formula, space group, case, method, remark, result
gas-phase reaction Ag(EtCp) → Ag + EtCp, -, -, ωB97M-V//PBE0-D3(BJ), not checked against measurements, enthalpy of bond dissociation at 298 K 139.4 kJ mol⁻¹; ΔGr at 298 K and 1 bar 103 kJ mol⁻¹; ΔGr at 500 K and 1 bar 77 kJ mol⁻¹; ΔGr at 700 K and 1 bar 50 kJ mol⁻¹
diamond cubic silicon, Fd-3m, "substitutional sulfur, net spin 0 μB at charge +2 and 1 μB at charge +1", DD-r2SCAN, such values missed their lab check, "structural relaxation energy of the q = +2 state from the atomic positions of the q = +1 state 0.03 eV; Huang–Rhys factor for lattice relaxation after the charge-state change +1 → +2, evaluated in charge state +2 0.80; 1D effective phonon energy ħΩ, charge +2, +2/+1 CCD 36 meV; structural relaxation energy of the q = +1 state from the atomic positions of the q = +2 state 0.03 eV; Huang–Rhys factor for lattice relaxation after the charge-state change +2 → +1, evaluated in charge state +1 0.81; 1D effective phonon energy ħΩ, charge +1, +2/+1 CCD 37 meV"
an isolated pair of neutral Ca and Co atoms, -, "lowest electronic state found, spin-unrestricted", scalar-relativistic LDA, unlike r2SCAN's, net number of unpaired electrons at 0.4 Å 1
wurtzite AlN with La on 33.3% of the cation sites, -, "(0001) film at -2% biaxial strain, one quasi-random Al32La16N48 cell, single domain", GGA-PBEsol, not checked against measurements, C11 205 GPa; C12 121 GPa; C13 102 GPa; C33 239 GPa; C44 38 GPa